Q: What does r2SCAN give for LiYbSb [Pnma]?
A: The bulk modulus B0 is 40 GPa.

Task: estimate the r2SCAN result for TiV2W5 [I4/mmm].
Answer: bulk modulus B0 258 GPa